clean CoSi2(111) terminated by a Si-Co-Si trilayer, reaction HfCl4 → HfCl3* + Cl* at a full inhibitor layer of (dimethylamino)trimethylsilane (bound by SiMe3(NMe2) → SiC5H14N* + H*; 2.7 per nm²), 1.10 nm² of surface per supercell | optB88-vdW//r²SCAN+rVV10 (remark: not checked against measurements; a surface atom is drawn up, over an unknown barrier; the top may be a constrained point on the way into the layer) | apparent activation energy relative to the separated reactants 1.20 eV | inhibitor-induced shift in transition-state energy (inhibited minus uninhibited surface, each at its best site) 2.03 eV
bare W(110), reaction Hf(MeCp)2Me2 → C14H19Hf* + H* (by C-H scission; Hf(MeCp)2Me2 = dimethylbis(methylcyclopentadienyl)hafnium) at a full inhibitor layer of bis(dimethylamino)dimethylsilane (bound by SiMe2(NMe2)2 → SiC4H12N* + C2H6N*; 1.3 per nm²), 1.48 nm² cell | r²SCAN+rVV10 (remark: not checked against measurements; the inhibitors move aside, over an unknown barrier) | apparent activation energy relative to the separated reactants 0.90 eV | ΔE‡ (from the adsorbed state) 1.59 eV | inhibitor-induced shift in transition-state energy (inhibited minus uninhibited surface, each at its best site) 3.49 eV | reaction energy with the products still adsorbed, referenced to the separated reactants -0.03 eV
amorphous SiO2 with 4.1 OH/nm², reaction Ru(tmm)(CO)3 → Ru(tmm)(CO)2* + CO (Ru(tmm)(CO)3 = tricarbonyl(trimethylenemethane)ruthenium) at a full inhibitor layer of (dimethylamino)dimethyl(3,3,3-trifluoropropyl)silane (bound by SiMe2(C2H4CF3)(NMe2) + H* → SiC5H10F3* + C2H7N; 2.1 per nm²), less one molecule per cell,, 1.45 nm² of surface per supercell | r²SCAN+rVV10 (remark: not checked against measurements; one patch of a glass that a learned potential made; the slab has a lower form) | apparent activation energy relative to the separated reactants 1.17 eV | ΔE‡ (from the adsorbed state) 1.83 eV | inhibitor-induced shift in transition-state energy (inhibited minus uninhibited surface, each at its best site) 0.13 eV | reaction energy with the products still adsorbed, referenced to the separated reactants 0.97 eV | ΔE_r for non-interacting reactants going to non-interacting products 1.07 eV
clean TiN(100), reaction [C7H5O2]* + MoCl5 → Cl* + [C7H5O2]MoCl4* at a full inhibitor layer of benzoic acid (bound by PhCOOH → C7H5O2* + ½ H2; 5.6 per nm²), 1.78 nm² of surface per supercell | r²SCAN+rVV10 (remark: not checked against measurements; from a constrained structure, not a true saddle; its electronic state is in doubt) | apparent activation energy relative to the separated reactants 7.53 eV
amorphous HfO2 with 6.7 OH per nm², reaction [C4H9S]* + HfCpCl3 → Cl* + [C4H9S]Hf(C5H5)Cl2 (HfCpCl3 = trichloro(cyclopentadienyl)hafnium) at a full inhibitor layer of butanethiol (bound by BuSH + OH* → C4H9S* + H2O; 3.3 per nm²), less one molecule per cell,, 1.19 nm² cell | ωB97M-V//r²SCAN+rVV10 (remark: not checked against measurements; an unconfirmed saddle; one patch of a glass that a learned potential made) | apparent activation energy relative to the separated reactants -0.44 eV | ΔE‡ (from the adsorbed state) 1.22 eV
bare Ru(0001) surface, reaction HfCl4 → HfCl3* + Cl* at a full inhibitor layer of 1-hexene (bound by BuCHCH2 → C6H11* + ½ H2; 4.4 per nm²), 1.57 nm² of surface per supercell | rev-vdW-DF2//r²SCAN+rVV10 (remark: not checked against measurements; the inhibitors move aside, over an unknown barrier; the top may be a constrained point on the way into the layer) | apparent activation energy relative to the separated reactants 0.88 eV | inhibitor-induced shift in transition-state energy (inhibited minus uninhibited surface, each at its best site) 3.20 eV
hydroxylated hexagonal La2O3(0001) (10.0 OH/nm²), reaction Ru(tmm)(CO)3 → Ru(tmm)(CO)2* + CO (Ru(tmm)(CO)3 = tricarbonyl(trimethylenemethane)ruthenium) at a full inhibitor layer of aniline (bound by aniline + OH* → C6H6N* + H2O; 3.3 per nm²), 1.20 nm² of surface per supercell | rev-vdW-DF2//r²SCAN+rVV10 (remark: not checked against measurements; from a constrained structure, not a true saddle; the slab has a lower form; the surface has many forms, and lower ones may exist) | apparent activation energy relative to the separated reactants 3.28 eV | ΔE‡ (from the adsorbed state) 3.91 eV | inhibitor-induced shift in transition-state energy (inhibited minus uninhibited surface, each at its best site) 2.27 eV
hydroxylated monoclinic ZrO2(-111) slab with 4.5 bridging OH groups per square nanometre, bearing the O-H* + MoOF4 → O-MoOF3* + HF product, reaction MoOF3* + H2 → MoHOF2* + HF, 1.33 nm² of surface per supercell | HSE06-D3(BJ)//r²SCAN+rVV10 (remark: not checked against measurements; the saddle may be that of another motion) | apparent activation energy relative to the separated reactants 0.98 eV